DFT results

β-gallium(III) oxide (space group C2/m), H$_\text{i}$-V$_\text{Ga}$ pair, on the Ga site with 4 O neighbours at a mean 1.84 Å, net spin 1 μB at charge -1 and 0 μB at charge -2, in a metastable form at charge -1 by HSE06 (remark: the carrier changes its orbital on the way; such barriers missed their lab check, and real ones can be far lower) → classical barrier for electron capture at charge state -1 (configuration-coordinate diagram) 0.32 eV, Marcus electron-capture barrier, q = -1 0.43 eV